Relaxed structures from a DFT study of AlClI2 adsorbed on Al-terminated D023-ZrAl3(110)

They can include metastable forms and reference structures, such as a clean host or a free molecule. Learned potentials proposed many of the starting structures, and made any amorphous part.

A slab (Al67ClI2Zr18), relaxed in rev-vdW-DF2 with the first 48 atoms held:
88
Lattice="12.1265 0 0 -0.2084 12.1247 0 0 0 25" pbc="T T F"
Al 6.063 0 6
Al 0.993 1.01 6
Al 8.05 2.021 6
Al 2.979 3.031 6
Al 10.036 4.042 6
Al 4.966 5.052 6
Al -0.104 6.062 6
Al 6.952 7.073 6
Al 1.882 8.083 6
Al 8.938 9.094 6
Al 3.869 10.104 6
Al 10.925 11.114 6
Al 3.529 0.505 7.417
Zr 10.662 1.439 7.417
Zr 5.437 2.602 7.417
Al 0.444 3.537 7.417
Al 7.502 4.546 7.417
Zr 2.508 5.481 7.417
Zr 9.41 6.644 7.417
Al 4.416 7.579 7.417
Al 11.474 8.588 7.417
Zr 6.481 9.523 7.417
Zr 1.256 10.685 7.417
Al 8.389 11.62 7.417
Al 6.063 0 8.834
Al 0.993 1.01 8.834
Al 8.05 2.021 8.834
Al 2.979 3.031 8.834
Al 10.036 4.042 8.834
Al 4.966 5.052 8.834
Al -0.104 6.062 8.834
Al 6.952 7.073 8.834
Al 1.882 8.083 8.834
Al 8.938 9.094 8.834
Al 3.869 10.104 8.834
Al 10.925 11.114 8.834
Zr 3.451 0.581 10.25
Al 10.584 1.516 10.25
Al 5.515 2.525 10.25
Zr 0.522 3.46 10.25
Zr 7.423 4.623 10.25
Al 2.43 5.558 10.25
Al 9.488 6.567 10.25
Zr 4.495 7.502 10.25
Zr 11.396 8.665 10.25
Al 6.403 9.599 10.25
Al 1.334 10.608 10.25
Zr 8.467 11.543 10.25
Al 6.052 0.004 11.57
Al 8.05 2.023 11.586
Al 10.033 4.038 11.582
Al -0.103 6.063 11.563
Al 1.884 8.085 11.6
Al 3.867 10.1 11.595
Al 1.012 1.018 11.713
Al 2.967 3.019 11.716
Al 4.978 5.071 11.722
Al 6.931 7.059 11.722
Al 8.938 9.097 11.7
Al 10.917 11.097 11.708
Zr 5.452 2.606 13.041
Zr 2.493 5.485 13.043
Zr 9.411 6.625 13.043
Zr 10.674 1.428 13.052
Zr 6.464 9.542 13.051
Zr 1.269 10.668 13.085
Al 3.493 0.566 13.337
Al 0.51 3.471 13.389
Al 7.433 4.615 13.427
Al 4.441 7.556 13.447
Al 11.403 8.641 13.391
Al 8.465 11.546 13.43
Al 6.092 0.029 14.217
Al 8.062 2.024 14.239
Al 10.032 4.019 14.234
Al 12.002 6.014 14.199
Al 1.846 8.003 14.34
Al 3.909 10.174 14.332
Al 1.002 1.039 14.522
Al 2.977 3.013 14.534
Al 4.96 5.075 14.543
Al 6.928 7.072 14.543
Al 8.922 9.071 14.497
Al 10.912 11.155 14.636
Al 1.365 10.406 15.877
Cl 1.47 8.203 16.689
I 3.586 11.098 17.183
I 11.331 11.098 17.427

A slab (Al67ClI2Zr18), relaxed in rev-vdW-DF2 with the first 48 atoms held:
88
Lattice="12.1265 0 0 -0.2084 12.1247 0 0 0 25" pbc="T T F"
Al 6.063 0 6
Al 0.993 1.01 6
Al 8.05 2.021 6
Al 2.979 3.031 6
Al 10.036 4.042 6
Al 4.966 5.052 6
Al -0.104 6.062 6
Al 6.952 7.073 6
Al 1.882 8.083 6
Al 8.938 9.094 6
Al 3.869 10.104 6
Al 10.925 11.114 6
Al 3.529 0.505 7.417
Zr 10.662 1.439 7.417
Zr 5.437 2.602 7.417
Al 0.444 3.537 7.417
Al 7.502 4.546 7.417
Zr 2.508 5.481 7.417
Zr 9.41 6.644 7.417
Al 4.416 7.579 7.417
Al 11.474 8.588 7.417
Zr 6.481 9.523 7.417
Zr 1.256 10.685 7.417
Al 8.389 11.62 7.417
Al 6.063 0 8.834
Al 0.993 1.01 8.834
Al 8.05 2.021 8.834
Al 2.979 3.031 8.834
Al 10.036 4.042 8.834
Al 4.966 5.052 8.834
Al -0.104 6.062 8.834
Al 6.952 7.073 8.834
Al 1.882 8.083 8.834
Al 8.938 9.094 8.834
Al 3.869 10.104 8.834
Al 10.925 11.114 8.834
Zr 3.451 0.581 10.25
Al 10.584 1.516 10.25
Al 5.515 2.525 10.25
Zr 0.522 3.46 10.25
Zr 7.423 4.623 10.25
Al 2.43 5.558 10.25
Al 9.488 6.567 10.25
Zr 4.495 7.502 10.25
Zr 11.396 8.665 10.25
Al 6.403 9.599 10.25
Al 1.334 10.608 10.25
Zr 8.467 11.543 10.25
Al 6.073 0.004 11.566
Al 8.049 2.01 11.599
Al 10.033 4.041 11.584
Al -0.102 6.067 11.586
Al 1.88 8.081 11.587
Al 3.867 10.111 11.59
Al 0.987 1.008 11.681
Al 2.969 3.02 11.701
Al 4.981 5.064 11.707
Al 6.956 7.079 11.683
Al 8.957 9.115 11.724
Al 10.902 11.097 11.723
Zr 10.645 1.454 13.043
Zr 9.432 6.639 13.041
Zr 6.468 9.547 13.045
Zr 1.256 10.664 13.037
Zr 5.446 2.591 13.083
Zr 2.511 5.478 13.063
Al 3.429 0.576 13.338
Al 0.509 3.464 13.417
Al 7.44 4.62 13.38
Al 4.486 7.526 13.417
Al 11.41 8.651 13.417
Al 8.424 11.593 13.411
Al 10.051 4.052 14.233
Al -0.093 6.058 14.241
Al 1.883 8.074 14.243
Al 3.852 10.104 14.244
Al 5.809 12.104 14.212
Al 8.089 2.033 14.334
Al 0.969 0.975 14.464
Al 6.988 7.107 14.454
Al 8.95 9.123 14.544
Al 10.895 11.107 14.545
Al 2.95 3.044 14.571
Al 4.934 5.103 14.592
Al 5.531 2.639 15.874
Cl 5.543 4.814 16.867
I 7.592 1.635 17.229
I 3.232 2.038 17.252

A slab (Al67ClI2Zr18), relaxed in rev-vdW-DF2 with the first 48 atoms held:
88
Lattice="12.1265 0 0 -0.2084 12.1247 0 0 0 25" pbc="T T F"
Al 6.063 0 6
Al 0.993 1.01 6
Al 8.05 2.021 6
Al 2.979 3.031 6
Al 10.036 4.042 6
Al 4.966 5.052 6
Al -0.104 6.062 6
Al 6.952 7.073 6
Al 1.882 8.083 6
Al 8.938 9.094 6
Al 3.869 10.104 6
Al 10.925 11.114 6
Al 3.529 0.505 7.417
Zr 10.662 1.439 7.417
Zr 5.437 2.602 7.417
Al 0.444 3.537 7.417
Al 7.502 4.546 7.417
Zr 2.508 5.481 7.417
Zr 9.41 6.644 7.417
Al 4.416 7.579 7.417
Al 11.474 8.588 7.417
Zr 6.481 9.523 7.417
Zr 1.256 10.685 7.417
Al 8.389 11.62 7.417
Al 6.063 0 8.834
Al 0.993 1.01 8.834
Al 8.05 2.021 8.834
Al 2.979 3.031 8.834
Al 10.036 4.042 8.834
Al 4.966 5.052 8.834
Al -0.104 6.062 8.834
Al 6.952 7.073 8.834
Al 1.882 8.083 8.834
Al 8.938 9.094 8.834
Al 3.869 10.104 8.834
Al 10.925 11.114 8.834
Zr 3.451 0.581 10.25
Al 10.584 1.516 10.25
Al 5.515 2.525 10.25
Zr 0.522 3.46 10.25
Zr 7.423 4.623 10.25
Al 2.43 5.558 10.25
Al 9.488 6.567 10.25
Zr 4.495 7.502 10.25
Zr 11.396 8.665 10.25
Al 6.403 9.599 10.25
Al 1.334 10.608 10.25
Zr 8.467 11.543 10.25
Al 8.051 2.021 11.563
Al 10.037 4.044 11.602
Al 12.02 6.059 11.593
Al 1.872 8.087 11.571
Al 3.869 10.106 11.586
Al 5.852 12.121 11.583
Al 1.005 1.03 11.723
Al 2.959 3.018 11.722
Al 4.966 5.056 11.7
Al 6.944 7.055 11.707
Al 8.957 9.102 11.713
Al 10.913 11.102 11.715
Zr 10.646 1.444 13.044
Zr 5.438 2.585 13.043
Zr 1.271 10.689 13.042
Zr 2.49 5.501 13.05
Zr 9.423 6.628 13.084
Zr 6.492 9.511 13.052
Al 11.438 8.65 13.335
Al 3.46 0.573 13.427
Al 0.467 3.514 13.448
Al 7.432 4.6 13.395
Al 4.491 7.504 13.43
Al 8.454 11.554 13.388
Al 8.028 1.971 14.199
Al 1.908 8.111 14.219
Al 3.88 10.107 14.24
Al 5.85 12.101 14.235
Al 9.997 3.96 14.345
Al -0.066 6.13 14.326
Al 0.987 1.033 14.543
Al 2.955 3.03 14.542
Al 4.949 5.029 14.498
Al 8.946 9.122 14.521
Al 10.922 11.096 14.534
Al 6.938 7.113 14.636
Al 9.524 6.373 15.877
Cl 9.621 4.164 16.686
I 11.737 7.062 17.191
I 7.363 7.063 17.424

A slab (Al67ClI2Zr18), relaxed in rev-vdW-DF2 with the first 48 atoms held:
88
Lattice="12.1265 0 0 -0.2084 12.1247 0 0 0 25" pbc="T T F"
Al 6.063 0 6
Al 0.993 1.01 6
Al 8.05 2.021 6
Al 2.979 3.031 6
Al 10.036 4.042 6
Al 4.966 5.052 6
Al -0.104 6.062 6
Al 6.952 7.073 6
Al 1.882 8.083 6
Al 8.938 9.094 6
Al 3.869 10.104 6
Al 10.925 11.114 6
Al 3.529 0.505 7.417
Zr 10.662 1.439 7.417
Zr 5.437 2.602 7.417
Al 0.444 3.537 7.417
Al 7.502 4.546 7.417
Zr 2.508 5.481 7.417
Zr 9.41 6.644 7.417
Al 4.416 7.579 7.417
Al 11.474 8.588 7.417
Zr 6.481 9.523 7.417
Zr 1.256 10.685 7.417
Al 8.389 11.62 7.417
Al 6.063 0 8.834
Al 0.993 1.01 8.834
Al 8.05 2.021 8.834
Al 2.979 3.031 8.834
Al 10.036 4.042 8.834
Al 4.966 5.052 8.834
Al -0.104 6.062 8.834
Al 6.952 7.073 8.834
Al 1.882 8.083 8.834
Al 8.938 9.094 8.834
Al 3.869 10.104 8.834
Al 10.925 11.114 8.834
Zr 3.451 0.581 10.25
Al 10.584 1.516 10.25
Al 5.515 2.525 10.25
Zr 0.522 3.46 10.25
Zr 7.423 4.623 10.25
Al 2.43 5.558 10.25
Al 9.488 6.567 10.25
Zr 4.495 7.502 10.25
Zr 11.396 8.665 10.25
Al 6.403 9.599 10.25
Al 1.334 10.608 10.25
Zr 8.467 11.543 10.25
Al 6.059 0.001 11.586
Al 8.047 2.028 11.583
Al 10.05 4.039 11.59
Al 12.018 6.057 11.581
Al 1.885 8.082 11.59
Al 3.872 10.105 11.589
Al 1.009 1.029 11.722
Al 2.963 3.016 11.73
Al 4.972 5.058 11.694
Al 6.937 7.058 11.702
Al 8.95 9.109 11.71
Al 10.923 11.114 11.699
Zr 10.645 1.454 13.043
Zr 5.439 2.584 13.045
Zr 2.495 5.492 13.048
Zr 1.277 10.678 13.049
Zr 9.429 6.63 13.067
Zr 6.49 9.527 13.063
Al 7.414 4.606 13.329
Al 4.492 7.494 13.343
Al 3.467 0.561 13.413
Al 0.474 3.496 13.417
Al 11.403 8.689 13.363
Al 8.449 11.578 13.412
Al 8.031 2.01 14.234
Al -0.052 6.091 14.221
Al 1.9 8.093 14.248
Al 3.885 10.092 14.248
Al 5.851 12.12 14.238
Al 10.01 3.975 14.319
Al 1 1.032 14.539
Al 10.934 11.141 14.493
Al 2.951 3.011 14.551
Al 4.905 4.989 14.568
Al 6.99 7.16 14.561
Al 8.928 9.163 14.609
Al 9.654 6.592 15.751
I 5.967 6.092 16.89
Cl 9.539 8.428 17.048
I 10.065 4.516 17.295
